Computed values

Task: estimate the PBEsol on rescaled r2SCAN geometries result for an unsupported 0.76-nm-thick nanosheet with (100) faces, made of Rh (rhodium) (Fm-3m) (thickness: 4 atomic layers, top-side adsorbate: ordered H at 6.9 atoms/nm², temperature: 300 K, transport direction: [001]) (remark: not checked against measurements; functionals differ widely on its moments).
Answer: Sharvin conductance per unit width 19.5 G₀/nm, specific ballistic conductance G_b/A 2.00 ×10¹⁵ S/m², per-area ballistic conductance ratio (G/A)/(G/A)_bulk 0.834, conductivity relative to bulk at the same constant relaxation time 0.484 and ballistic conductance relative to the clean film along the same crystal direction 0.788

Q: What does PBEsol + non-self-consistent spin-orbit coupling on rescaled r2SCAN geometries give for an unsupported 2.31-nm-thick nanosheet with (100) faces, made of Ir (iridium) (Fm-3m) (d = 12 ML, current parallel to [011], T = 300 K) (remark: not checked against measurements)?
A: The ballistic conductance per unit width at E − E_F = -0.2 eV is 42.8 G₀/nm, the ballistic conductance per unit width at E − E_F = -0.1 eV is 42.5 G₀/nm, the ballistic conductance per unit width at E − E_F = +0.1 eV is 44.3 G₀/nm and the ballistic conductance per unit width at E − E_F = +0.2 eV is 44.0 G₀/nm.